First-principles data

CoFeSi₄ (P4/mmm) by r2SCAN → E_f -0.23 eV/atom
NiHfH₃ (Pnma) by r2SCAN → E_f -0.36 eV/atom